crystal	symmetry	theory	result	expt.
B1 manganese(II) oxide	-	PBE+U	calculated density 5.14 g cm⁻³	density 5.3 g/cm³
Th$_{2}$CBr	No. 194	DFT (r2SCAN)	calculated density 9.88 g cm⁻³; energy above the convex hull of competing phases 30 meV/atom; atomization energy per atom 6.15 eV per atom; N(E$_{F}$) 0.61 per eV per atom	-
LaMn$_{2}$Si$_{2}$	No. 139	DFT (r2SCAN)	misfit strain for the best symmetry-preserving match to Fe(001) 3.4 %; minimum matching area on Fe(001) within 2% lattice mismatch 140 Å²; misfit strain ε on Fe(001) (optimal simple match with symmetry preserved) 3.4 %; ε$_{misfit}$ on Fe(001) (best simple lattice match) 3.4 %	-
MnNiAl	No. 107	DFT (r2SCAN)	calculated density 6.01 g cm⁻³; energy above the convex hull of competing phases 80 meV/atom; atomization energy per atom 4.20 eV per atom; N(E$_{F}$) 0.45 per eV per atom	-